r2SCAN+rVV10 predicts that a surface O atom (bonded to 2 Al, and to O of the adsorbate; 3.3 Å below the adsorbate-free surface's top heavy atom) beside adsorbed atomic O on a-Al2O3 with OH coverage of 7.2 nm⁻² (at a coverage of 0.90/nm²) (remark: one small patch, and a learned potential made the glass; the surface is metastable, as it has a lower form; at best metastable, as a reacted form is lower; a bond of the surface opens) has an O–Al bond length of 1.80 Å and a d(O_surf–O_ads) of 1.49 Å.
r2SCAN-D4//ωB97X-D3(BJ) predicts that the gas-phase dissociative ionization e⁻ + SiHFBr2 → SiHBr2⁺ + F + 2 e⁻ (remark: not checked against measurements) has a thermodynamic threshold (T = 0 K) of 14.08 eV.